Simulation summary

According to r²SCAN, Mg2Pt3Si (space group R-3m, No. 166) has an electronic density of states near the Fermi level (within about 0.2 eV) of 0.249 states/eV per atom.

At the MS1 level, YLaPdCu (space group F-43m, No. 216) shows a calculated band gap of 0.00 eV.

At the HSE level, Ni2GeO4 (space group Fd-3m) (at 12 GPa) shows a calculated band gap of 4.02 eV.

According to mBEEF, LuInGa2N4 (space group I-4, No. 82) has an average volume per atom of 13.5 Å³ per atom.

At the RS-DDH level, CdIn2SnO6 (space group R3, No. 146) (under uniaxial strain of +1.5% in the [1-100] direction) shows a calculated band gap of 3.00 eV.

At the LDA (VWN) level, Rb2YScS4 (space group P-3m1, No. 164) (at the lattice parameters of Cs2YScS4) shows a calculated lowest direct band-gap energy E_dir of 2.256 eV.

Measurements on WS2 (phase not stated) find a band gap of 1.4 eV (n-type, approximate value). According to HSE, tungsten disulfide (WS2) (space group P63mc, No. 186) (at the lattice parameters of SnS2) has a calculated band gap of 0.00 eV.

According to r2SCAN+D3(BJ), LaIrH6 (space group R-3m, No. 166) (-1.2% equibiaxial strain in (11-20)) has a strain energy per atom of 1.370 meV per atom and an average in-plane stress (tensile positive) of -2.008 GPa.

According to GGA-PBEsol, HfAuAl (space group F-43m, No. 216) has a GH of 63.05 GPa, a VRH Young's modulus of 163.6 GPa, a C11 of 200.6 GPa, a C12 of 101.3 GPa and a C44 of 74.01 GPa.

At the MACE-MPA-0+D3(BJ) (machine-learned potential) level, Sb2O2Se (space group P21/m) shows a bulk modulus K of 19 GPa.

According to HISS, Au3NbS3Te (space group R3m, No. 160) has an electron effective mass of 0.34 m₀.

At the SOGGA level, CuSn (space group P6/mmm) shows an electronic density of states near the Fermi level (within about 0.2 eV) of 0.387 states/eV per atom.

At the HISS level, Ba3SrTa2O9 (space group P-3m1, No. 164) (+1.2% equibiaxial strain in (10-10)) (remark: without LO-TO splitting) shows a highest-frequency Γ mode without LO–TO splitting of 865 1/cm.

At the r²SCAN level, Mn2Ge3S2Se3 (space group R3m, No. 160) (at a pressure of 0.5 GPa) shows an average volume per atom of 20.3 Å³ per atom.

At the r²SCAN level, ZnPt2In (space group Pmm2, No. 25) shows a crystallographic density Dx of 14.76 g/cm^3, an average distance from each atom to its closest neighbor of 2.737 Å, a lattice parameter along the a axis of 2.899 Å, a length of lattice vector b of 4.634 Å, a lattice parameter c of 4.776 Å and an average nearest-neighbor distance at the 12-coordinate Zn site of 2.845 Å.

At the PBEsol+SOC level, Al6MoWCo4 (space group I4/mmm, No. 139) (at the lattice parameters of Ti6MoWCo4) shows an electronic density of states near the Fermi level (within about 0.4 eV) of 0.747 states/eV per atom, a highest spin moment of any atom of 0.427 μ_B and a maximum absolute local orbital moment of 0.030 μ_B.

According to HSE, HfTi3P4 (space group Pm-3m, No. 221) has a heat of formation of -1.20 eV atom⁻¹.

According to vdW-DF3-opt1, Na2LiRhH6 (space group Fm-3m, No. 225) has an average volume per atom of 9.3 Å³ per atom.

According to HSE, TaRh2Ni (space group P4/mmm, No. 123) has an average volume per atom of 13.6 Å³ per atom.

At the HSE level, cesium pentafluoroaluminate (Cs2AlF5) (space group P4/mmm, No. 123) shows a lowest ω_opt(Γ) (< 0 if imaginary) of 50.88 1/cm.

According to PET-OMat-S (machine-learned potential), Sc4PAsBiSb (space group P2/m) has a shear sound speed (polycrystalline) of 2.540 km/s and a Debye temperature from elastic constants of 297.4 K.

According to optB86b-vdW, As2STeSe (space group P2/m, No. 10) (at the lattice parameters of Sb2STeSe) has a calculated band gap of 0.00 eV.

According to PET-OMat-S (machine-learned potential), TiAl3-type TaNi3 ((001) in-plane biaxial strain of -3.6%, no out-of-plane cell relaxation) has a lowest ω_opt(Γ) (< 0 if imaginary) of 172.0 1/cm.

At the WC level, Mg4P2O (space group I4/mmm, No. 139) shows an electron effective mass of 0.31 m₀.